When CrCo3Ni (space group P-1) is calculated with DFT-r2SCAN, the magnetisation is 0.54 T and the spin polarisation at Fermi level is -54 %.
When lanthanum nickel gold nitride (La₆NiAu₂N) (space group P2₁/c) is calculated with DFT-r2SCAN, the states at the Fermi level is 0.79 per eV per atom.
We ran DFT-r2SCAN on Sc₄AgAl₁₂ intermetallic (space group Im3̄m) and found that its permittivity at 633 nm (ε1) is -6.0 and its permittivity at 633 nm (ε2) is 32.
We ran r2SCAN+rVV10 on silver indium tin selenide (AgInSn₂Se₆) (space group C2/c) and found that its mean Bader basin volume (Ag) is 20.9 Å³, its mean Bader basin volume (In) is 21.4 Å³, its mean Bader basin volume (Sn) is 21.6 Å³ and its mean Bader basin volume (Se) is 33.4 Å³.
When Sr3NiInO6 (space group C2/c) is calculated with DFT-HSE06, the sizes of the largest moments within atomic spheres (Ni) is 0.89 μB.
We ran r2SCAN+U shifted to the HSE06 gap on potassium nickel palladium oxide (K₄NiPd₃O₈) (space group C2/m) and found that its refractive index at 589 nm (nearly perpendicular to the ab plane) is 2.20, its refractive index at 589 nm (along b) is 2.62 and its refractive index at 589 nm (at 6° from a) is 3.14.
When potassium thallium gadolinium iodide (K₂TlGdI₆) (space group C2) is calculated with r2SCAN+rVV10, the electron density of states mass is 27 m_e, the effective density of conduction states at 300 K is 3.4e+21 per cm³, the distance to the next conduction band of its spin is 0.03 eV, the distance to the conduction bottom of the other spin is 0.86 eV, the hole mass is 2.8 m_e and the hole density of states mass is 4.0 m_e.
When ZnSe (zinc selenide) (space group R3m) is calculated with DFT-r2SCAN, the electron density of states mass is 0.13 m_e, the effective density of conduction states at 300 K is 1.2e+18 per cm³, the distance to the next conduction band is 0.90 eV, the hole mass is 0.95 m_e, the hole density of states mass is 1.5 m_e and the effective density of valence states at 300 K is 4.7e+19 per cm³. Experiment gives ZnSe (phase not stated) a hole mass of 0.6 m_e (300 K, zincblende and wurtzite not distinguished).
We ran DFT-r2SCAN on strontium gallium silicide (Sr₃Ga₄Si₂) (space group C2/m) and found that its permittivity at 633 nm (ε1) is 15 and its permittivity at 633 nm (ε2) is 14.
We ran DFT-r2SCAN on HfNb₄Mo₅ intermetallic (space group P4/mmm) and found that its shear modulus is 61.3 GPa, its Young's modulus is 167 GPa, its Poisson ratio is 0.37, its density is 10.1 g/cm³, its hydrostatic bulk modulus is 209 GPa and its universal anisotropy index is 0.95.
When MgTiI4 (space group P2/m) is calculated with DFT-HSE06, the theoretical least direct gap is 2.60 eV and the theoretical band gap with spin-orbit coupling is 2.49 eV.
When As2 O6 Pu1 Rb2 (space group P3̄m1) is calculated with r2SCAN+U, the electrons per atom (filled shells, Rb 4p) is 6.0, the band centre from the valence band top (filled shells, Rb 4p) is -9.79 eV, the electrons per atom (filled shells, Pu 6d) is 1.6, the band centre from the valence band top (filled shells, Pu 6d) is -3.48 eV, the electrons per atom (filled shells, Pu 5f) is 4.8 and the band centre from the valence band top (filled shells, Pu 5f) is -1.55 eV.